{"compound": "monoclinic Ag2Mo3Te3O16", "space_group": "No. 5", "method": "DFT (r2SCAN)", "distance to the convex hull [meV per atom]": 8, "E_coh per atom [eV atom⁻¹]": 4.59, "density ρ [g/cm^3]": 5.54, "E_form (SOC) [eV atom⁻¹]": -1.462}
{"compound": "monoclinic CsSbS2", "space_group": "No. 14", "method": "r2SCAN+rVV10", "distance to the convex hull [meV per atom]": 0.0, "E_coh per atom [eV atom⁻¹]": 3.32, "density ρ [g/cm^3]": 4.12, "E_form (SOC) [eV atom⁻¹]": -0.887}
{"compound": "monoclinic AgPb2Br5", "space_group": "No. 15", "method": "r2SCAN+rVV10", "distance to the convex hull [meV per atom]": 0.0, "E_coh per atom [eV atom⁻¹]": 3.00, "density ρ [g/cm^3]": 6.62, "E_form (SOC) [eV atom⁻¹]": -0.825}
{"compound": "orthorhombic strontium thioaluminate", "space_group": "No. 70", "method": "DFT (r2SCAN)", "distance to the convex hull [meV per atom]": 0.0, "E_coh per atom [eV atom⁻¹]": 4.67, "density ρ [g/cm^3]": 2.72}